Simulation summary

[GAM] Rb2P2MnS6 (0 1 0) [P2_1/c], 18.3 Å film: largest spin moment on one atom = 4.479 μB
[HSE06] MnCoFe6Ni16 [Cmmm]: formation energy = -0.21 eV per atom
[r2SCAN+SOC] PdAu9Ag2 [P4/mmm], neutral v_Au center (site 3 of 4), 24-atom cell: density of states within about 0.4 eV of the Fermi level = 0.293 states/eV per atom
[BEEF-vdW] NbRu2Fe [P4/mmm], neutral v_Nb center, 32-atom cell: density of states within about 0.4 eV of the Fermi level = 0.791 states/eV per atom, spin polarisation near the Fermi level = -10.69 %, net spin moment of the cell = 34.42 μB, largest spin moment on one atom = 3.152 μB
[HSE06] Tl2ZnF4 (1 0 0) [I4/mmm], 6.2 Å film: surface energy = 0.30 J/m²
[HSE06] RbMnVBr6 [P312], (11-20) surface, 6.7 Å film: net magnetic moment = 0.78 μB per atom
[AM05] magnesium metasilicate ilmenite: calculated widest gap near the Fermi level = 6.289 eV, calculated gap between filled and empty levels = 6.289 eV [experiment: MgSiO3 (enstatite, Pbca): band gap = 8.8 eV (300 K, normal-incidence specular reflectance)]
[vdW-DF2] Sc2Pd2Pt2Zn3 [Cm]: calculated band gap = 0.00 eV